Computed values

Calculations on trigonal BaLi₂MnO₈V₂ (P3̄, trigonal) with r2SCAN+U (remark: without scattering by spins) yield a lattice thermal conductivity along the a axis at room temperature from the Boltzmann transport equation with r2SCAN+U of 3.28 W m-1 K-1, a lattice contribution to the thermal conductivity along b at room temperature (Peierls–Boltzmann equation, r2SCAN with a Hubbard U correction) of 3.28 W m-1 K-1, a κL along c at room temperature (r2SCAN+U, phonon BTE) of 2.82 W m-1 K-1, a largest eigenvalue of κ_lat (r2SCAN+U, phonon BTE, T = 300 K) of 3.28 W m-1 K-1 and a directionally averaged isotopically pure lattice thermal conductivity κ_lat at room temperature from the Boltzmann transport equation with r²SCAN+U of 3.15 W m-1 K-1.
Calculations on orthorhombic O₅SiV₂ (Fddd, orthorhombic) with r2SCAN+U (remark: without scattering by spins) yield a lattice thermal conductivity along the a axis at room temperature from the Boltzmann transport equation with r2SCAN+U of 17.00 W m-1 K-1, a lattice contribution to the thermal conductivity along b at room temperature (Peierls–Boltzmann equation, r2SCAN with a Hubbard U correction) of 15.84 W m-1 K-1, a κL along c at room temperature (r2SCAN+U, phonon BTE) of 6.85 W m-1 K-1, a largest eigenvalue of κ_lat (r2SCAN+U, phonon BTE, T = 300 K) of 17.00 W m-1 K-1 and a directionally averaged isotopically pure lattice thermal conductivity κ_lat at room temperature from the Boltzmann transport equation with r²SCAN+U of 13.24 W m-1 K-1.
With r2SCAN+U, we obtain for trigonal CrGdO₆Te (P3̄1c, trigonal) (remark: without scattering by spins) a lattice thermal conductivity along the a axis at room temperature from the Boltzmann transport equation with r2SCAN+U of 10.91 W m-1 K-1, a lattice contribution to the thermal conductivity along b at room temperature (Peierls–Boltzmann equation, r2SCAN with a Hubbard U correction) of 10.91 W m-1 K-1, a κL along c at room temperature (r2SCAN+U, phonon BTE) of 8.90 W m-1 K-1, a largest eigenvalue of κ_lat (r2SCAN+U, phonon BTE, T = 300 K) of 10.91 W m-1 K-1 and a directionally averaged isotopically pure lattice thermal conductivity κ_lat at room temperature from the Boltzmann transport equation with r²SCAN+U of 10.41 W m-1 K-1.
Calculations on monoclinic LiNiO₄Ti (C2/c, monoclinic) with r2SCAN+U (remark: without scattering by spins) yield a lattice thermal conductivity along the a axis at room temperature from the Boltzmann transport equation with r2SCAN+U of 9.83 W m-1 K-1, a lattice contribution to the thermal conductivity along b at room temperature (Peierls–Boltzmann equation, r2SCAN with a Hubbard U correction) of 6.62 W m-1 K-1, a κL along c at room temperature (r2SCAN+U, phonon BTE) of 11.16 W m-1 K-1, a largest eigenvalue of κ_lat (r2SCAN+U, phonon BTE, T = 300 K) of 11.36 W m-1 K-1 and a directionally averaged isotopically pure lattice thermal conductivity κ_lat at room temperature from the Boltzmann transport equation with r²SCAN+U of 8.26 W m-1 K-1.
With r2SCAN+U, we obtain for orthorhombic Ba₄FeO₈Ta (Cmmm, orthorhombic) (remark: without scattering by spins) a lattice thermal conductivity along the a axis at room temperature from the Boltzmann transport equation with r2SCAN+U of 4.96 W m-1 K-1, a lattice contribution to the thermal conductivity along b at room temperature (Peierls–Boltzmann equation, r2SCAN with a Hubbard U correction) of 3.54 W m-1 K-1, a κL along c at room temperature (r2SCAN+U, phonon BTE) of 4.71 W m-1 K-1, a largest eigenvalue of κ_lat (r2SCAN+U, phonon BTE, T = 300 K) of 4.96 W m-1 K-1 and a directionally averaged isotopically pure lattice thermal conductivity κ_lat at room temperature from the Boltzmann transport equation with r²SCAN+U of 4.42 W m-1 K-1.
With r2SCAN+U, we obtain for CrO(OH) (Pmn21) (remark: without scattering by spins) a lattice thermal conductivity along the a axis at room temperature from the Boltzmann transport equation with r2SCAN+U of 63.63 W m-1 K-1, a lattice contribution to the thermal conductivity along b at room temperature (Peierls–Boltzmann equation, r2SCAN with a Hubbard U correction) of 40.38 W m-1 K-1, a κL along c at room temperature (r2SCAN+U, phonon BTE) of 49.10 W m-1 K-1, a largest eigenvalue of κ_lat (r2SCAN+U, phonon BTE, T = 300 K) of 63.63 W m-1 K-1 and a directionally averaged isotopically pure lattice thermal conductivity κ_lat at room temperature from the Boltzmann transport equation with r²SCAN+U of 51.88 W m-1 K-1.
With r2SCAN+U, we obtain for schafarzikite-type MnO₄Sb₂ (remark: without scattering by spins) a lattice thermal conductivity along the a axis at room temperature from the Boltzmann transport equation with r2SCAN+U of 2.43 W m-1 K-1, a lattice contribution to the thermal conductivity along b at room temperature (Peierls–Boltzmann equation, r2SCAN with a Hubbard U correction) of 2.43 W m-1 K-1, a κL along c at room temperature (r2SCAN+U, phonon BTE) of 3.23 W m-1 K-1, a largest eigenvalue of κ_lat (r2SCAN+U, phonon BTE, T = 300 K) of 3.23 W m-1 K-1 and a directionally averaged isotopically pure lattice thermal conductivity κ_lat at room temperature from the Boltzmann transport equation with r²SCAN+U of 2.71 W m-1 K-1.
With r2SCAN+U, we obtain for orthorhombic iron cobaltite (Imma, orthorhombic) (remark: without scattering by spins) a lattice thermal conductivity along the a axis at room temperature from the Boltzmann transport equation with r2SCAN+U of 32.58 W m-1 K-1, a lattice contribution to the thermal conductivity along b at room temperature (Peierls–Boltzmann equation, r2SCAN with a Hubbard U correction) of 31.53 W m-1 K-1, a κL along c at room temperature (r2SCAN+U, phonon BTE) of 31.02 W m-1 K-1, a largest eigenvalue of κ_lat (r2SCAN+U, phonon BTE, T = 300 K) of 32.58 W m-1 K-1 and a directionally averaged isotopically pure lattice thermal conductivity κ_lat at room temperature from the Boltzmann transport equation with r²SCAN+U of 31.77 W m-1 K-1.
Calculations on wolframite-type manganese(II) molybdate with r2SCAN+U (remark: without scattering by spins) yield a lattice thermal conductivity along the a axis at room temperature from the Boltzmann transport equation with r2SCAN+U of 4.50 W m-1 K-1, a lattice contribution to the thermal conductivity along b at room temperature (Peierls–Boltzmann equation, r2SCAN with a Hubbard U correction) of 2.71 W m-1 K-1, a κL along c at room temperature (r2SCAN+U, phonon BTE) of 7.06 W m-1 K-1, a largest eigenvalue of κ_lat (r2SCAN+U, phonon BTE, T = 300 K) of 7.14 W m-1 K-1 and a directionally averaged isotopically pure lattice thermal conductivity κ_lat at room temperature from the Boltzmann transport equation with r²SCAN+U of 4.79 W m-1 K-1.
With r2SCAN+U, we obtain for RaCu(AsO4)F (P212121) (remark: without scattering by spins) a lattice thermal conductivity along the a axis at room temperature from the Boltzmann transport equation with r2SCAN+U of 1.16 W m-1 K-1, a lattice contribution to the thermal conductivity along b at room temperature (Peierls–Boltzmann equation, r2SCAN with a Hubbard U correction) of 1.61 W m-1 K-1, a κL along c at room temperature (r2SCAN+U, phonon BTE) of 1.64 W m-1 K-1, a largest eigenvalue of κ_lat (r2SCAN+U, phonon BTE, T = 300 K) of 1.64 W m-1 K-1 and a directionally averaged isotopically pure lattice thermal conductivity κ_lat at room temperature from the Boltzmann transport equation with r²SCAN+U of 1.48 W m-1 K-1.
With r2SCAN+U, we obtain for Ba2NiWO6 (Fm-3m) (remark: without scattering by spins) a lattice thermal conductivity along the a axis at room temperature from the Boltzmann transport equation with r2SCAN+U of 6.22 W m-1 K-1, a lattice contribution to the thermal conductivity along b at room temperature (Peierls–Boltzmann equation, r2SCAN with a Hubbard U correction) of 6.22 W m-1 K-1, a κL along c at room temperature (r2SCAN+U, phonon BTE) of 6.22 W m-1 K-1, a largest eigenvalue of κ_lat (r2SCAN+U, phonon BTE, T = 300 K) of 6.22 W m-1 K-1 and a directionally averaged isotopically pure lattice thermal conductivity κ_lat at room temperature from the Boltzmann transport equation with r²SCAN+U of 6.27 W m-1 K-1.
With r2SCAN+U, we obtain for trigonal Mn₃Nb₆O₁₁ (P3̄m1, trigonal) (remark: without scattering by spins) a lattice thermal conductivity along the a axis at room temperature from the Boltzmann transport equation with r2SCAN+U of 13.09 W m-1 K-1, a lattice contribution to the thermal conductivity along b at room temperature (Peierls–Boltzmann equation, r2SCAN with a Hubbard U correction) of 13.09 W m-1 K-1, a κL along c at room temperature (r2SCAN+U, phonon BTE) of 11.02 W m-1 K-1, a largest eigenvalue of κ_lat (r2SCAN+U, phonon BTE, T = 300 K) of 13.09 W m-1 K-1 and a directionally averaged isotopically pure lattice thermal conductivity κ_lat at room temperature from the Boltzmann transport equation with r²SCAN+U of 12.41 W m-1 K-1.